DFT results

crystal & symmetry & case & method & remark & average v_F [10⁵ m/s] \\
\hline
Se & Pmma & +2.4% biaxial strain in the (100) plane & r2SCAN+D4 & doubtful & 11.96 \\
1T-platinum diselenide & - & - & r2SCAN+rVV10 & doubtful & 4.102 \\